Simulation summary

ordered In0.5Ga0.5As, Ga PKA, CuAu-ordered zinc blende structure, bonded to 4 As, 144-atom cell at 0 K by r²SCAN molecular dynamics (remark: not checked against measurements) → average threshold displacement energy for any permanent damage, averaged over 6 random recoil directions 15.7 eV, lowest displacement threshold among 10 trial directions, for any lasting damage 7.24 eV, mean displacement threshold energy for Frenkel pair creation, pair not necessarily involving the primary knock-on atom, averaged over 6 random recoil directions 17.8 eV, lowest threshold displacement energy for a Frenkel pair, not necessarily of the struck atom, of 10 directions tried 7.24 eV